LaY2Ge4 in Immm was studied in r²SCAN, where its total magnetic moment per atom equals 0.00 Bohr magnetons per atom. Within HSE, CaMn2O4 marokite is found to have a total magnetic moment per atom of 0.00 Bohr magnetons per atom. Within r²SCAN, ordered Hf0.5Ti1.5C in P-3m1, No. 164 is found to have a total magnetic moment per atom of 0.00 Bohr magnetons per atom. Within r²SCAN, La16MnPd31B32C16 in I-42m (remark: the magnetic order is undecided) is found to have a total magnetic moment per atom of 0.02 Bohr magnetons per atom. Ag2CdSiTe3Se in P1, No. 1 was studied in r²SCAN, where its total magnetic moment per atom equals 0.00 Bohr magnetons per atom. anti-K2NiF4-type K4OBr2 was studied in r2SCAN+rVV10, where its total magnetic moment per atom equals 0.00 Bohr magnetons per atom. Within r2SCAN+rVV10, AgAsSe in Pnma, No. 62 is found to have a total magnetic moment per atom of 0.00 Bohr magnetons per atom. Ti3Si in Cmcm, No. 63 was studied in r²SCAN, where its total magnetic moment per atom equals 0.00 Bohr magnetons per atom. Within r²SCAN, Hf2Cu2Ga3 in Cmcm, No. 63 is found to have a total magnetic moment per atom of 0.00 Bohr magnetons per atom. CaY2O4 in Pnma, No. 62 was studied in r²SCAN, where its total magnetic moment per atom equals 0.00 Bohr magnetons per atom. Within HSE, BaTa6O16 in Amm2, No. 38 is found to have a total magnetic moment per atom of 0.00 Bohr magnetons per atom. Within r2SCAN+rVV10, CaSn4Te5 in R-3m, No. 166 is found to have a total magnetic moment per atom of 0.00 Bohr magnetons per atom. InGaAl2O6 in C2/c was studied in r²SCAN, where its total magnetic moment per atom equals 0.00 Bohr magnetons per atom. Rb12O3Br5 in P-62m, No. 189 was studied in r2SCAN+rVV10, where its total magnetic moment per atom equals 0.00 Bohr magnetons per atom. Ga16AsN15 in Im-3m was studied in r2SCANh, where its total magnetic moment per atom equals 0.00 Bohr magnetons per atom. Within r²SCAN, LiCa2Ge3 in Pnnm, No. 58 is found to have a total magnetic moment per atom of 0.00 Bohr magnetons per atom. LiTb16P15 in Im-3m was studied in GGA-PBEsol (remark: 4f moments left out), where its total magnetic moment per atom equals 0.00 Bohr magnetons per atom. Within r2SCAN+rVV10, Y3SiN2 in P6_3/mmc, No. 194 is found to have a total magnetic moment per atom of 0.00 Bohr magnetons per atom. VNi6Al in P4/mmm, No. 123 was studied in r2SCAN+rVV10, where its total magnetic moment per atom equals 0.00 Bohr magnetons per atom. Within r2SCAN+rVV10, Ca3Al2P4 in C2/c, No. 15 is found to have a total magnetic moment per atom of 0.00 Bohr magnetons per atom. Sr8Mn3N8 in C2/m was studied in r²SCAN, where its total magnetic moment per atom equals 0.05 Bohr magnetons per atom. Within r²SCAN, CaLaFeTiO6 in Pc, No. 7 is found to have a total magnetic moment per atom of 0.00 Bohr magnetons per atom. Li9Sc26Ru18 in Cm, No. 8 was studied in MS2, where its total magnetic moment per atom equals 0.00 Bohr magnetons per atom. PtAg6 in R-3m, No. 166 was studied in r²SCAN, where its total magnetic moment per atom equals 0.00 Bohr magnetons per atom.